DFT results

* Cd4MgTe5 (P3m1, No. 156), (11-20) face: r2SCAN+rVV10 valence band maximum below the vacuum level 5.66 eV
* BaNi2Si (Pmmn, No. 59): r²SCAN K_0 70 GPa
* Ga2Ni4Ti3 (P-3m1, No. 164), (12-33) face, spin polarization neglected: r²SCAN E_vac − E_F 4.13 eV
* Ge2N6Sr5 (C2/c, No. 15): the study of doping limits (r2SCAN, against HSE06's band edges) n-type pinning energy below the CBM -0.37 eV, p-type dopability limit above the valence band edge 0.93 eV, max(n-type doping limit below CBM, p-type doping limit above VBM) 0.93 eV
* GeHfO4 (I4_1/a, No. 88): G0W0 with the Bethe-Salpeter equation (from r2SCAN) (remark: estimated for the indirect exciton, with the direct one at 6.45 eV) calculated optical band gap (G0W0-BSE) 6.32 eV
* OZr2 (P312, No. 149): r²SCAN (remark: −1.07 eV on another face) ΔE_H* (r2SCAN) -1.35 eV
* perovskite CaO3Sn: HSE06 HSE06 Fermi surface complexity factor for electrons 1, m_e* (HSE06, lightest direction) 0.37 m0, largest principal electron effective mass (HSE06) 0.42 m0, smallest HSE06 direct gap between the first and second conduction bands near the band edge 2.62 eV, assured HSE06 conduction-band complexity factor 1, assured m*_DOS,e (HSE06) 0.39 m0
* L12 Mn3Sb: r²SCAN enthalpy of formation -0.07 eV/atom
* Mo4TaW4 (I4/mmm, No. 139): r²SCAN (remark: +2.94 eV on another face) r²SCAN adsorption energy difference ΔE_C* − ΔE_O* 3.60 eV
* CNiTi3 (Cmcm, No. 63): r²SCAN net spin moment 0.00 μB/atom
* Bi7Lu8O32Te (C2, No. 5): HSE06 mean atomic volume 12.5 Å^3/atom
* C-type Gd2O3: PBEsol, at the ground state's structure predicted Ce³⁺ 5d level position below the host CBM 0.39 eV
* Ag2GeTe3 (Imm2, No. 44), (011) face: r2SCAN+rVV10 surface formation energy 0.37 J/m^2
* BaCs2Nb2O7 (Fmm2, No. 42): r²SCAN mean atomic volume 16.8 Å^3/atom
* AuP2 (P2_1/c, No. 14): r²SCAN net spin moment 0.00 μB/atom
* BrScSe (Pmmn, No. 59): HSE06 calculated band-gap energy 2.31 eV